compound  symmetry  system  measured  theory  result
SrHfP2  R-3m  -  -  PBEsol  c$_{13}$ 56.54 GPa; c$_{33}$ 149.6 GPa; c$_{44}$ 71.05 GPa
Ga$_{4}$TeSe$_{2}$S  P3m1  -  -  PBE+D3(BJ)  c$_{13}$ 10.73 GPa; c$_{33}$ 37.01 GPa; c$_{44}$ 9.96 GPa
wurtzite AlAs  -  in the GaAs lattice  unstrained AlAs (F-43m): Poisson's ratio = 0.27, longitudinal speed of sound = 5.7 km/s (approximate, derived from GaAs/AlAs superlattice line frequencies with elastic model, along growth axis, Raman folded acoustic phonons)  r2SCAN  c$_{13}$ 36.68 GPa; c$_{33}$ 164.1 GPa; c$_{44}$ 35.95 GPa; VRH Poisson's ratio 0.263; longitudinal sound velocity v$_{l}$ (polycrystalline) 6.079 km s⁻¹; isotropic aggregate V$_{S}$ 3.445 km s⁻¹
GaAl4PAs4  R3m  -  -  PBE  c$_{13}$ 33.34 GPa; c$_{33}$ 139.7 GPa; c$_{44}$ 36.67 GPa; VRH Poisson's ratio 0.249; Vickers hardness (empirical model) 6.268 GPa; longitudinal sound velocity v$_{l}$ (polycrystalline) 5.816 km s⁻¹